SrScIn2 (P4/mmm, #123); r2SCAN; CIELAB lightness: 80; redness (a*): -1; colour coordinate b*: 5; CIELAB chroma C*: 5
Mg3MnN3 (Cmcm, #63); r2SCAN; nearest-neighbour bond length d(Mn–N): 1.76 Å; nearest-neighbour bond length d(Mg–N): 2.16 Å